DFT results

Calculations on AgSb$_3$ in No. 166 with DFT-r2SCAN yield a density of states within about 0.2 eV of the Fermi level of 0.497 states/eV per atom and a mean Fermi velocity of 10.05 10⁵ m/s. Calculations on the (001) SrGa$_2$Al surface in No. 62 (slab thickness = 5.7 Å) with PET-MAD-S 1.6 (machine-learned potential) yield a surface energy of 0.9 J/m2. With DFT-r2SCAN, we obtain for the (100) surface of Hf8Si in I4/mmm (18.6 Å film) a surface energy of 2.0 J/m2. Calculations on a neutral interstitial Kr atom (Kr$_{i}$) in BaMg$_2$MnSe$_4$ in No. 63 (32-atom cell, chemical potentials of the pure elements) with DFT-r2SCAN yield a formation energy of 2.8 eV. With PET-OMat-S (machine-learned potential), we obtain for MnFe$_4$Co$_6$Ge in No. 44 a transverse speed of sound in a polycrystal of 3.128 km/s and an elastic Debye temperature of 458.3 K. Calculations on the (100) surface of Ag2SiS3 in Cmc21 (5.7 Å film) with LAK (remark: doubtful: it includes the strain energy of another functional's geometry) yield a surface energy of 0.3 J/m2. Calculations on Ag$_4$Hg$_2$SiGeSe$_4$Te$_4$ in No. 5 with DFT-PBEsol yield an energy of mixing from Ag2HgGeSe2Te2 and Ag2HgSiSe2Te2 in the C2 structure of 0.783 meV/atom. With DFT-HSE06, we obtain for Ru2Te3 in R-3 a density of states within about 0.4 eV of the Fermi level of 0.429 states/eV per atom. Calculations on Mo replacing Zr (MoZr) (7-fold site) in Zr$_3$CoSi$_3$ in No. 12 (site fraction 1/18) with DFT-r2SCAN yield a substitution energy of 1.9 eV. Calculations on the (0001) surface of TiCo3 in R-3m (12.3 Å film) with DFT-PBEsol (remark: doubtful) yield a net magnetic moment of 0.7 μB/atom. With DFT-PBEsol, we obtain for LaYSc$_2$O$_8$ in No. 8 an onset of strong absorption (10 per μm) of 3.909 eV, a reflectance at 589 nm of 15.70 %, a refractive index at 589 nm of 2.312, an extinction coefficient at 589 nm of 0.000, a refractive index at 193 nm of 2.553 and an extinction coefficient at 193 nm of 1.195. Calculations on the (101) Sr$_4$SnP surface in No. 123 (slab thickness = 13.1 Å) with r2SCAN+D3(BJ)-ATM+SOC yield a density of states within about 0.2 eV of the Fermi level of 0.537 states/eV per atom. With DFT-HSE06, we obtain for the (100) TaRhCoZn surface in No. 119 (slab thickness = 6.0 Å) (remark: doubtful: it includes the strain energy of another functional's geometry) a surface energy of 2.7 J/m2. With DFT-r2SCAN, we obtain for YPd$_2$Si in No. 194 a lattice constant a of 4.265 Å and a lattice constant c of 9.141 Å. Calculations on Mg$_2$Zn$_2$S$_3$Se in No. 160 with DFT-r2SCAN yield a lattice constant a of 3.944 Å and a lattice constant c of 38.96 Å. Calculations on the (010) InGa$_3$AlP$_5$ surface in No. 8 (slab thickness = 3.9 Å) with DFT-HSE06 yield an ionization energy of 6.2 eV. With DFT-r2SCAN, we obtain for C replacing B (CB) in MgRh$_2$PtB in No. 123 (site fraction 1/8) a substitution energy of 1.0 eV. With AM05, we obtain for HfTa$_2$WSi$_2$ in No. 42 a density of states within about 0.4 eV of the Fermi level of 0.614 states/eV per atom. With DFT-PBEsol, we obtain for Ti$_5$W$_3$C$_4$ in No. 160 a density of states within about 0.4 eV of the Fermi level of 0.668 states/eV per atom. With DFT-HSE06, we obtain for the (11$\bar{2}$0) MgSc$_2$MnO$_6$ surface in No. 148 (slab thickness = 10.5 Å) an electron affinity of 3.9 eV. With PET-MAD-S 1.6 (machine-learned potential), we obtain for Hf$_3$NiO in No. 63 a volume of 15 Å³/atom. With DFT-PBEsol, we obtain for Cs$_3$K$_2$AuAs$_2$ in No. 166 a volume of 35 Å³/atom. Calculations on Cu$_3$In in No. 194 with DFT-r2SCAN yield a density of states within about 0.2 eV of the Fermi level of 0.306 states/eV per atom. With LAK, we obtain for a neutral native Bi interstitial (Bi$_{i}$) in InBiSe$_2$ in No. 160 (simulation box of 28 atoms) a computed gap between filled and empty levels of 0.000 eV.